{"compound": "Ag1 O4 P1 Zn1", "space_group": "No. 4", "system": "native O interstitial", "method": "r2SCAN with HSE06 band edges", "number of unpaired electrons in the 0 charge state": 2}
{"compound": "scheelite LaNbO4", "system": "vacant O site", "method": "r2SCAN with HSE06 band edges", "number of unpaired electrons in the -2 charge state": 2}
{"compound": "B4 Ca1 S7", "space_group": "No. 31", "system": "native B interstitial", "method": "r2SCAN with HSE06 band edges", "remark": "further charges may be stable", "number of unpaired electrons in the -3 charge state": 0.00}
{"compound": "Ba1 La2 O4", "space_group": "No. 227", "system": "N-on-O substitution", "method": "r2SCAN with HSE06 band edges", "number of unpaired electrons in the 0 charge state": 1, "number of unpaired electrons in the -1 charge state": 0.00}